Simulation summary

crystal; space group; system; method; a-axis lattice constant [Å]; unit-cell edge length c [Å]; calculated density [g/cm³]; mean NN distance [Å]; shortest bond length from Ni to its first coordination sphere [Å]; first-shell Ni bond distance (max.) [Å]
Cu2NiSn; P4/mmm; uniaxial strain ∥ [110]: -3%; r2SCAN meta-GGA; 3.652; 3.985; 9.517; 2.539; 2.539; 2.703